ωB97M-V/SMD//B3LYP-D4 with no outer waters gives [Sr(C6H5O7)(H2O)5]⁻(aq) (dodecahedral, singlet, ligand bound by 1 alcohol OH and 2 carboxyl O, protonated at coordinated alcohol O; ligand, in any protonation state: citrate) a lowest Wiberg bond order from Sr to the ligand's carboxyl O of 0.06, a highest Wiberg bond order from Sr to the ligand's carboxyl O of 0.07, a Wiberg bond order from Sr to the ligand's alcohol OH of 0.05, a lowest Wiberg bond order from Sr to water of 0.04 and a highest Wiberg bond order from Sr to water of 0.05.